Simulation summary

WVO4 (110) surface in I4_1md, 7.1 Å thick layer
functional: HSE06
remark: doubtful: it includes the strain energy of another functional's geometry
surface energy: 1.02 J/m2